Compound & Symmetry & Method & Result \\
\hline
Sr4MnRe2O12 & No. 166 & HSE06 & largest sphere-integrated Mn moment magnitude 4.10 μB \\
Rb2FeF4 & No. 139 & HSE06 & largest sphere-integrated Fe moment magnitude 3.45 μB \\
SrV(BO3)2 & No. 2 & HSE06 & largest sphere-integrated V moment magnitude 0.80 μB \\
SrCu2CdF8 & No. 82 & HSE06 & largest sphere-integrated Cu moment magnitude 0.82 μB \\